{"compound": "Cs₃RbO₈ (cesium rubidium oxide)", "space_group": "No. 5", "method": "PBEsol", "mean atomic volume [Å^3/atom]": 20.9}
{"compound": "intermetallic MgHf₃Pt₂", "space_group": "No. 123", "method": "PBEsol", "bulk modulus B0 [GPa]": 140}
{"compound": "BiO2", "space_group": "C2/c", "system": "+3% biaxial strain in the (001) plane", "method": "PBEsol", "average electron effective mass [m₀]": 0.56}
{"compound": "MgTlSbBr₆", "space_group": "No. 149", "method": "LDA", "average electron effective mass [m₀]": 0.99}
{"compound": "intermetallic Co₂NiCu₂Al₅", "space_group": "No. 8", "method": "vdW-DF", "remark": "doubtful: it includes the strain energy of another functional's geometry", "formation enthalpy [eV/atom]": -0.35}
{"compound": "NiPd₃InSb (nickel palladium indium antimonide)", "space_group": "No. 156", "method": "HSE06", "computed band gap Eg [eV]": 0.00}
{"compound": "intermetallic FeCo₃Pd₃", "space_group": "No. 44", "method": "MACE-MPA-0 (machine-learned potential)", "remark": "without LO-TO splitting", "top zone-centre optical mode [cm-1]": 217}
{"compound": "TaNbW6", "space_group": "P4/mmm", "system": "+3% biaxial strain in the (001) plane", "method": "PBEsol", "strain energy [meV atom⁻¹]": 44.00, "average of the two in-plane principal stresses (tension taken as positive) [GPa]": 15.01}
{"compound": "Zr₃HfO₈ (zirconium hafnium oxide)", "space_group": "No. 25", "system": "strained +1.5% in shear between [100] and [010]", "method": "HSE06@PBE", "computed band gap Eg [eV]": 6.16}
{"compound": "TeS", "space_group": "No. 194", "method": "r²SCAN", "density of states N(E) averaged over approximately EF ± 0.2 eV [states/eV per atom]": 0.603, "Fermi velocity averaged over the Fermi surface [10⁵ m/s]": 7.284, "relative energy vs. the P1 polymorph [meV atom⁻¹]": 405.6}
{"compound": "Pb₃Si₂C₃", "space_group": "No. 42", "method": "PBEsol", "mean atomic volume [Å^3/atom]": 19.1}
{"compound": "Mg₂GeTe₄", "space_group": "No. 121", "method": "WC", "remark": "without LO-TO splitting", "top zone-centre optical mode [cm-1]": 259}